Mo/Si-terminated tetragonal MoSi2(110) with one Si atom 2.3 Å below the surface replaced by Ir was studied in rev-vdW-DF2, where its z(Ir) − z(top atoms of clean surface) equals -2.15 angstrom, its distance of Ir from the ideal lattice position equals 0.21 angstrom, its distance between Ir and the closest Si atom equals 2.52 angstrom, its distance between Ir and the closest Mo atom equals 2.54 angstrom, its net charge on iridium (Bader partitioning) equals -1.01 e and its max. host atom displacement equals 0.11 angstrom.

Within RPBE, Hf at the (11-21)[1-100] symmetric tilt grain boundary in hcp Ru (one solute atom per 0.84 nm²) (remark: only its sign in r2SCAN was checked against measurements) is found to have a free-surface minus interface segregation energy per solute atom (Rice-Wang, negative = embrittling), with the solute at its as-cleaved surface site of -0.58 eV.

Within optB88-vdW on rev-vdW-DF2 geometries, an ordered monolayer of the phosphonic acid C10H6F17O3P (R-PO(OH)2 → RPO3* + H2, R = 1H,1H,2H,2H-perfluorodecyl) on bare Rh(111) (2.68 molecules per nm², 1 per cell) (remark: not checked against measurements; noisy by about 0.05 eV) is found to have a work function of the surface without the monolayer of 5.46 eV.

Within HSE06 on r2SCAN geometries, a Zn atom (neighbours O at 1.87, 1.92, 1.96 and 2.21 Å; nearest metal Zn at 2.60 Å; 2.49 Å from the defect) at an O vacancy (charge +2; the missing O was bonded to 1 In and 2 Zn; nearest metals In at 2.2 Å, Zn at 2.3 Å, Zn at 2.5 Å, In at 3.2 Å and In at 3.7 Å) in a-InZnO (In:Zn = 5:1) (remark: such values missed their lab check; a learned potential made the glass) is found to have a ⁶⁷Zn quadrupolar coupling constant C_Q of 35.3 MHz and an asymmetry η_Q of the quadrupole coupling tensor of 0.86.

Within DFT (r2SCAN), the Na_Ca defect in calcium fluoride (CaF2) [No. 225] (overall spin moment 2 μB when the defect charge is +1, 1 μB when it is 0) (remark: one charge would lose its carrier to a band; such energies were too low in their lab check) is found to have an E_em for electron capture at q = +1 (vertical, if radiative) of 6.12 eV and an E_opt (vertical), hole photoionization to the valence band from charge +1 of 1.91 eV.

A vanadium substitutional on In in cubic In2O3 (charge +1, spin 1/2, on the In site with 6 O at a mean 2.19 Å, about C2 symmetry, nucleus: In with 6 O at 2.15 to 2.35 Å, 3.37 Å from the atom with the most spin, mean of 2 alike) was studied in hybrid DFT (HSE06) (remark: the isotropic part lacks core polarization), where its smallest-magnitude principal value of the ¹¹⁵In hyperfine tensor equals 39.2 MHz, its principal ¹¹⁵In hyperfine coupling constant of intermediate magnitude equals 39.4 MHz and its largest-magnitude principal value of the ¹¹⁵In hyperfine tensor equals 41.7 MHz.

Within RPBE, a N_i-V_Ti pair in titanium silicide (Ti5Si3) [No. 193] (vacant Ti site, Wyckoff position 4d) (remark: not checked against measurements; a lower pair with a displaced host atom isn't counted; only metastable, as the same atoms are lower as a pair) is found to have a formation energy above that of the most favorable N site, at the Ti-rich extreme where the formation energy of a native defect falls to zero of 6.51 eV, a formation energy above that of the most favorable N site, at the Si-rich extreme where the formation energy of a native defect falls to zero of 5.08 eV and a formation energy relative to the most stable N site, at the midpoint of the chemical potential range of 5.79 eV.

gaseous RhMe2 (name: dimethylrhodium) was studied in G0W0@ωB97X-D3(BJ)//ωB97X-D3(BJ) (remark: not checked against measurements), where its IE of occupied level 1, numbered from the top with degenerate levels merged equals 8.2 eV, its IE of occupied level 2, numbered from the top with degenerate levels merged equals 8.4 eV, its IE of occupied level 3, numbered from the top with degenerate levels merged equals 8.4 eV, its IE of occupied level 4, numbered from the top with degenerate levels merged equals 8.7 eV, its IE of occupied level 5, numbered from the top with degenerate levels merged equals 8.8 eV and its IE of occupied level 6, numbered from the top with degenerate levels merged equals 10.2 eV.

An O atom (bonded to C, and to Si of the surface; O-C 1.33 Å, O-surface Si 1.71 Å; one of 2 alike) of intact adsorbed dicobalt hexacarbonyl tert-butylacetylene on bare β-Si3N4(0001) (coverage 0.67 per nm²) was studied in r2SCAN ΔSCF on r2SCAN+rVV10 geometries (remark: its lab check passed, but had no case like this; the surface is metastable, as it has a lower form; partly dissociated, with a bond stretched by over 18%; at best metastable, as a reacted form is lower; a bond of the surface opens; less sure, as electrons probably drifted into a level that the hole pulls down), where its binding energy E_b of the oxygen 1s level with respect to the vacuum level of the surface without adsorbates (calibrated to one measured line) equals 537.59 eV.

A freestanding (111) thin film (t = 1 nm) of Ni [No. 225] (number of atomic layers N = 5) was studied in RPBE on rescaled PBEsol geometries (remark: this method missed its lab check on elements' work functions), where its electron work function equals 4.81 eV.

the abstraction reaction Zn(CH3)2 + Cl → Zn(CH2)(CH3) + HCl in the gas phase was studied in PW6B95-D3(BJ)//ωB97X-D3(BJ) (remark: the same calculation in ωB97M-V missed its lab check on activation energies; the saddle lies below the separated products), where its activation enthalpy ΔH‡ at 298 K for the doublet pathway from isolated reactants equals -31.0 kJ mol⁻¹.

Within DFT (r2SCAN), a C_i-C_i pair in cubic diamond (C) (charge -1, C1 symmetry, atom: the defect's C with the shorter distance to its nearest C, with 3 C as neighbours) is found to have an on-site force constant along the stiffest axis (all other atoms fixed) of 108.4 eV/Å², a middle eigenvalue of the on-site force-constant matrix with all other atoms held fixed of 83.1 eV/Å² and an on-site IFC (softest axis, other atoms fixed) of 17.8 eV/Å².